First-principles data

crystal & system & method & remark & log10 of the rate constant in s⁻¹ (200 °C) & log10 of the rate constant in s⁻¹ (300 °C) & log10 of the rate constant in s⁻¹ (400 °C) \\
\hline
F diffusion toward the bulk at the Mo(100) surface & F coverage 1.3 atoms/nm², from the most stable surface site to the most stable subsurface site up to 2.15 Å deep & rev-vdW-DF2 + harmonic transition-state theory & not checked against measurements & -47.2 & -36.9 & -29.6 \\